Q: What does GAM give for GeHfNi2 (P63/mmc)?
A: The formation energy is -0.56 eV per atom.

Q: What does r2SCAN+SOC give for BiLa2SbY2 (Imma)?
A: The formation energy is -0.94 eV per atom.

Q: What does LDA give for Ag2InSb (Pmmm) (remark: doubtful: it relaxed to a cell whose proportions differ from the given one's by over 8%)?
A: The formation energy is 0.20 eV per atom.

Task: estimate the PET-MAD-S 1.6+D3(BJ) (machine-learned potential) result for BeCd2Hg3Te6 (P3m1).
Answer: formation energy -0.31 eV per atom

Task: estimate the PBEsol result for Li2HgSe (Fm-3m).
Answer: formation energy -0.73 eV per atom

Task: estimate the WC result for BaMgOSr2 (P4/mmm).
Answer: formation energy -1.21 eV per atom

Q: What does PBEsol give for Ag5In (P-62m)?
A: The formation energy is -0.05 eV per atom.

Experiment gives BaO4Se (Pnma) a formation enthalpy of -280 kcal/mol (298 K).
Q: What does mBEEF give for BaO4Se (I41/amd)?
A: The formation energy is -1.94 eV per atom.

Task: estimate the BLYP result for Ag2CoSn (P63/mmc) (remark: doubtful: it includes the strain energy of another functional's geometry).
Answer: formation energy 0.35 eV per atom

Task: estimate the vdW-DF-cx result for Au2B (Pnnm).
Answer: formation energy 0.54 eV per atom

Q: What does HSE06 give for Ta3Tl (P4/mmm)?
A: The formation energy is 0.15 eV per atom.

Q: What does SCAN+rVV10 give for Mg2PdO4 (Cmmm)?
A: The formation energy is -2.10 eV per atom.

Task: estimate the r2SCAN result for C3Si2Zr (P3m1).
Answer: formation energy -0.18 eV per atom

Q: What does r2SCAN give for ScLa2Y (I-4m2)?
A: The formation energy is 0.08 eV per atom.

Q: What does r2SCAN give for AlAs2In6P5 (R3m)?
A: The formation energy is -0.41 eV per atom.

Q: What does PET-MAD-S 1.6 (machine-learned potential) give for NbS4Sc (P2/c)?
A: The formation energy is -1.40 eV per atom.

Task: estimate the HSE06 result for In3PTe2 (I4/mmm).
Answer: formation energy -0.22 eV per atom

Task: estimate the r2SCAN+rVV10 result for HfNiRuSc (F-43m).
Answer: formation energy -0.60 eV per atom

Q: What does PBEsol give for CsF6KLuNa (I-4)?
A: The formation energy is -3.30 eV per atom.

Q: What does MACE-MPA-0 (machine-learned potential) give for Mg3Ni4Pd2Sb3 (Imm2)?
A: The formation energy is -0.34 eV per atom.

Q: What does PBEsol give for YScInN3 (P3m1)?
A: The formation energy is -1.24 eV per atom.

Task: estimate the r2SCAN result for La4Zn2O (I4/mmm).
Answer: formation energy -1.04 eV per atom

Task: estimate the PBEsol result for CoRh4Ti5 (P4/mmm).
Answer: formation energy -0.66 eV per atom

Task: estimate the HSE06 result for scheelite LuO4V (remark: doubtful: it includes the strain energy of another functional's geometry).
Answer: formation energy -3.06 eV per atom

Q: What does vdW-DF3-opt2 give for InPt2SbTi2 (I-42d)?
A: The formation energy is -0.74 eV per atom.

Task: estimate the PET-OMat-S (machine-learned potential) result for Cl4Cs2InTl (P2/m).
Answer: formation energy -1.58 eV per atom

Q: What does PBEsol give for FrK3Cl4 (Cmmm)?
A: The formation energy is -1.96 eV per atom.

Q: What does AM05 give for GeHfTe (P4/nmm)?
A: The formation energy is -0.72 eV per atom.

Task: estimate the PBEsol result for AlAsIn2P2 (I-4m2).
Answer: formation energy -0.30 eV per atom

Task: estimate the optB88-vdW result for GaInN2Ti6 (Fm-3m).
Answer: formation energy -0.99 eV per atom

Q: What does r2SCAN+SOC give for Au4PdY (F-43m)?
A: The formation energy is -0.53 eV per atom.

Q: What does PET-OMat-S (machine-learned potential) give for AsGaInN (Pm)?
A: The formation energy is 0.04 eV per atom.